First-principles data

When Mo(110): cyclo[CH(O)CH2CHCHCHCH]* → cyclo[CCH2CH(O)CHCHCH]* + H* is calculated with RPBE//rev-vdW-DF2 (remark: not checked against measurements), the ΔE_r (each adsorbed species calculated separately) is -0.35 eV.

When the dissociation step *Ru(C2H5)(CO)2 → *Ru(CO)2 + *C2H5 on the (10-15) facet of Ru is calculated with optB88-vdW//rev-vdW-DF2 (remark: this method puts whole depositions too far uphill), the ΔE_r (each adsorbed species calculated separately) is -0.07 eV.